DFT results

Ba16Hf3O48SiTi12 (I4mm) / HSE / formation energy per atom: -3.23 eV per atom
Li2MgF4 (P4122) / r²SCAN / volumetric mass density: 2.71 g cm⁻³ / decomposition energy (negative if stable): 17 meV per atom / crystal binding energy relative to isolated atoms: 4.64 eV per atom
Nb2O8TiZn (Cm) / r²SCAN / formation energy per atom: -2.78 eV per atom
O5Pb3Ti (P2_1), thallium-on-lead substitution / the study of a defect (r2SCAN, along one configuration coordinate) / defect Huang-Rhys factor S: 20.4 / room-temperature linewidth of the acceptor emission band: 0.57 eV
Cd2Sn2SbAs3 (C2), interstitial Br / a hydrogen-like model (on r2SCAN+rVV10's band mass) (remark: a hydrogen-like estimate) / donor transition level below the conduction band minimum: 0.00 eV / distance of the deepest charge transition level from the closer band edge: 0.00 eV
BaLa2O4 (Fd-3m) / r2SCAN+rVV10 / volumetric mass density: 5.57 g cm⁻³ / decomposition energy (negative if stable): 46 meV per atom / crystal binding energy relative to isolated atoms: 6.60 eV per atom
ThBi (Pm-3m) / r²SCAN / volumetric mass density: 11.85 g cm⁻³ / decomposition energy (negative if stable): 87 meV per atom / crystal binding energy relative to isolated atoms: 4.77 eV per atom / D(EF): 0.52 per eV per atom
Sn5Te6 (C2/m) / r²SCAN / B0: 34 GPa
LaCoO3 (Pnma) / r²SCAN / magnetization M: 0.00 μB/atom; vs measured: LaCoO3 (phase not stated): saturation moment per atom 0.14 μB (film, 10 K, epitaxially strained on LSAT(111))
GeO5Sc2 (C2/c), (1 0 0) surface plane / r2SCAN+rVV10 (remark: about 0.9 eV more on a face of like energy) / electron affinity Eea calculated with a semilocal XC functional: 1.97 eV / semilocal ionization energy: 6.90 eV
IrSi2 (Fm-3m) / r²SCAN / volumetric mass density: 9.02 g cm⁻³ / decomposition energy (negative if stable): 58 meV per atom / crystal binding energy relative to isolated atoms: 6.02 eV per atom / D(EF): 0.31 per eV per atom
L10 CuAu (P4/mmm), (110) surface / r²SCAN / E_vac − EF: 4.88 eV